Computed values

formula, space group, system, functional, remark, magnetic moment per atom [μB/atom]
Mn₂Ga₂Se₅, No. 164, "ultrathin sheet, 1L", DFT (LDA), not the ground state, 1.05
TiNbO₄(1 0 0), No. 51, 3.9-Å-thick slab, N12, -, 0.16
RuNi2Pt3, Amm2, -, DFT-r2SCAN, -, 0.75
Mn₆GeGa, No. 38, -, DFT-PBEsol, -, 1.20
Sc3CoCu2, P4/mmm, "(101) surface, 9.0 Å film", DFT-HSE06, -, 0.07
Co₃Zn(1 1 0), No. 123, 5.3-Å-thick slab, DFT-r2SCAN, -, 1.30
Mo₃MnGa₂C₂(11-20), No. 156, 7.5-Å-thick slab, DFT-PBEsol, -, 0.30
NaCl-type plutonium monoantimonide(0 0 1), -, 9.2-Å-thick slab, DFT-PBEsol, -, 2.52